Simulation summary

| formula | space group | theory | MLIP-relaxed volume [Å^3/atom] | ML-potential energy of formation for structures optimised with the same potential [eV/atom] | MLIP energy above competing phases (MLIP-relaxed structures) [meV per atom] |
|---|---|---|---|---|---|
| LaCuZrN2 | P21/m | the learned potential PET-MAD, at its own relaxed structure and not DFT's | 14.40 | -1.359 | 72 |